{"formula": "P-doped wurtzite GaN (2.08% anion substitution)", "case": "unstrained Ga48PN47 supercell", "xc": "DFT-r2SCAN", "remark": "the same calculation in r2SCAN+rVV10 missed its lab check", "ion-clamped dielectric constant perpendicular to c": 5.50, "high-frequency dielectric constant parallel to the c axis": 5.67}
{"formula": "gaseous Ir(C2H4)", "case": "name: (ethylene)iridium", "xc": "G0W0@ωB97X-D3(BJ)//ωB97X-D3(BJ)", "remark": "not checked against measurements", "binding energy of occupied level 1, counted from the highest, with levels of like energy grouped [eV]": 7.2, "binding energy of occupied level 2, counted from the highest, with levels of like energy grouped [eV]": 7.7, "binding energy of occupied level 3, counted from the highest, with levels of like energy grouped [eV]": 7.9, "binding energy of occupied level 4, counted from the highest, with levels of like energy grouped [eV]": 8.0, "binding energy of occupied level 5, counted from the highest, with levels of like energy grouped [eV]": 8.3, "binding energy of occupied level 6, counted from the highest, with levels of like energy grouped [eV]": 8.8}
{"formula": "(10-10) surface of AlN with one NH2 group bound to each outermost aluminum atom and one hydrogen atom to each outermost nitrogen atom", "case": "Cl atom (bonded to Si; one of 2 alike) of intact adsorbed SiCl4, areal coverage of 1.08 per square nanometer", "xc": "r²SCAN+rVV10", "d(Cl–Si) [Å]": 2.16, "vertical position with respect to the top non-H surface atom prior to adsorption [Å]": 2.9}
{"formula": "H-terminated Ge(001)-(2×1) except at the reaction site", "case": "reaction GeCl3* + H* → GeCl2* + HCl(g) (elimination from an adsorbed fragment; the group's Cl leaves with the other site's H) at neighbouring atoms of two dimers in one row (Ge-GeCl3 and Ge-H), cell cross-section 2.56 nm² parallel to the surface", "xc": "rev-vdW-DF2//r²SCAN+rVV10", "remark": "not checked against measurements; its electronic state is in doubt; the path's product lies well above the lowest", "reverse activation energy from the adsorbed products [eV]": -0.03}